Calculated properties

DFT-PBEsol predicts that InO<sub>3</sub>Sc (C2/m) (at 5 GPa) has a volume per atom of 12.2 Å^3/atom. DFT-PBE predicts that La<sub>2</sub>LuO<sub>6</sub>Sc (P3m1) has an electron band mass of 1.34 m_e. DFT-r2SCAN predicts that As<sub>2</sub>Cl<sub>2</sub>SbTa (P3m1) has a density of states within about 0.2 eV of the Fermi energy of 0.745 states/eV per atom. RPBE gives W3MoO12 (P4) a harmonic average of the effective mass of holes over crystal directions of 2.328 m_e.